Computed values

crystal  symmetry  system  measured  theory  remark  result
Cu₂CdO₄  I4₁/amd, tetragonal  hole transport  -  HSE06+SOC  -  Seebeck coefficient at 300 K and a carrier concentration of 1e+18 cm⁻³ 784 uV/K; Seebeck coefficient at 300 K and a carrier concentration of 1e+19 cm⁻³ 586 uV/K; Seebeck coefficient at 300 K and a carrier concentration of 1e+20 cm⁻³ 390 uV/K; Seebeck coefficient at 300 K and a carrier concentration of 1e+21 cm⁻³ 206 uV/K
Ba2SrB6O12  R-3c  at 300 K  -  r²SCAN  -  lattice thermal conductivity (k_L) 2.1 W m-1 K-1; κ_lat without phonon-isotope scattering 2.2 W m-1 K-1; lattice thermal conductivity including grain-boundary scattering (100 nm grains) 1.6 W m-1 K-1; lattice contribution to the thermal diffusivity 1.1 mm²/s; specific-heat-weighted anharmonic phonon linewidth in percent of frequency 2.8
Cu₃NbS₄(100) [P-43m]/BaTiO₃(100) [Amm2] interface  -  -  -  r2SCAN+rVV10  -  work of separation 0.75 J/m2; interface dipole potential step ΔV 0.21 eV
SnS2 on PbI2  -  -  -  HSE06 with a spin-orbit shift  -  computed band gap of PbI₂ 2.450 eV; computed band gap of SnS₂ 2.457 eV
1L-In2Se3-tet/1L-PbI₂  -  -  -  HSE06 with a spin-orbit shift  -  computed band gap of PbI₂ 2.450 eV; computed band gap of In₂Se₃-tet 1.504 eV
amorphous Se₇₄Te₁₄Ga₁₂  -  -  -  r2SCAN with HSE06's shift  -  computed E_Tauc 1.166 eV
MoFe₁₄Si  Cmmm, orthorhombic  -  -  r2SCAN+SOC  -  magneto-crystalline anisotropy energy density K_MCA 0.070 MJ/m³; magneto-crystalline anisotropy energy E_MCA 0.0060 meV per magnetic atom; μ₀H_K 0.084 T; magnetic hardness parameter κ 0.14; upper bound on (BH)_max 135 kJ/m³
La₂Ir₃AuGe₄  P-4m2, tetragonal  -  -  r²SCAN  -  main component V_zz of the EFG tensor at Au 10.7 ×10²¹ V/m²; Au quadrupolar asymmetry parameter η_Q 0.00
SrCaNF  R3m  N on F's site, in the growth that favours it most  -  r2SCAN with HSE06 band edges  further charges may be stable  defect formation energy with E_F halfway between the VBM and CBM 0.90 eV
hcp yttrium  -  -  shear modulus = 25.5 GPa (α), Young's modulus = 63.74 GPa, Poisson's ratio = 0.246 (hcp), C12 = 28.5 GPa (hexagonal, single crystal, 298 K, adiabatic)  BEEF-vdW  -  polycrystalline shear modulus G 26.7 GPa; isotropic modulus of elasticity E 66.4 GPa; Poisson coefficient ν in the isotropic approximation 0.243; C12 26.8 GPa
LiCo₆Ge₆  P6/mmm, hexagonal  -  -  r²SCAN  -  ⟨q_Bader⟩(Co) -0.14 e; ⟨q_Bader⟩(Ge) -0.01 e
Na₄Bi₃VSe₈  R-3m, rhombohedral  -  -  r2SCAN+SOC  -  V orbital moment for magnetization along [0.12 0.23 1] -0.013 μ_B; orbital moment of V for a-axis magnetisation -0.048 μ_B
Bi₁₄Mo₅O₃₆  C2, monoclinic  substitutional vanadium on the Mo site, 4c site (0.16, 0.52, 0.9), most favorable growth conditions for this defect  -  r2SCAN with HSE06 band edges  further charges may be stable  defect formation energy with E_F halfway between the VBM and CBM 0.21 eV
TlAuS  Pmma, orthorhombic  -  -  r2SCAN+rVV10  -  main component V_zz of the EFG tensor at Au -52.1 ×10²¹ V/m²; Au quadrupolar asymmetry parameter η_Q 0.05; Au quadrupolar coupling constant C_Q (absolute value) 690 MHz; highest-frequency Au NQR line 345 MHz
Ba₃Rh₂Au₂  C2/m, monoclinic  -  -  r²SCAN  -  hull distance 13 meV atom⁻¹
YIrSbO  P4/nmm  193Ir Mössbauer spectrum  -  r²SCAN  -  quadrupole splitting ΔE_Q of Ir 1.89 mm/s; main component V_zz of the EFG tensor at Ir 12.2 ×10²¹ V/m²; Ir quadrupolar asymmetry parameter η_Q 0.00
GaSb(100) [F-43m]/PtAs₂(100) [Pa-3] interface  -  -  -  r2SCAN+rVV10  -  d_min (film–substrate) 2.55 Å
YZr₃Co₈  R3m, rhombohedral  -  -  r2SCAN+SOC  -  magneto-crystalline anisotropy energy density K_MCA 0.045 MJ/m³; magneto-crystalline anisotropy energy E_MCA 0.0060 meV per magnetic atom
Rb₂IrTe₃O₁₂  C2/m, monoclinic  -  -  r²SCAN  -  main component V_zz of the EFG tensor at Ir -25.9 ×10²¹ V/m²; Ir quadrupolar asymmetry parameter η_Q 0.30
KAg₂SbS₄  I-42m, tetragonal  using the r2SCAN-rVV10 relaxed structure  -  evGW0  -  computed smallest direct band-gap energy E_g,dir 2.69 eV
Cr₄InGaC₂  P-6m2, hexagonal  -  -  r²SCAN  -  hull distance 9 meV atom⁻¹
Sc2Co2In  Cmmm  -  -  r2SCAN+SOC  -  μ_orb of Sc (spins ∥ b) -0.007 μ_B; orbital moment of Sc for c-axis magnetisation -0.008 μ_B
BaY2Te4  Pnma  Gd on Y's site, site 4c at 0.06 0.25 0.39, in the growth that favours it most  -  r2SCAN+rVV10 with HSE06 band edges  -  defect formation energy with E_F halfway between the VBM and CBM 0.00 eV
amorphous SiO₂-Bi₂O₃-HfO₂ (molar ratio 68.6:14.3:17.1)  -  -  -  r²SCAN  a learned potential made the glass  low-frequency dielectric constant 8.957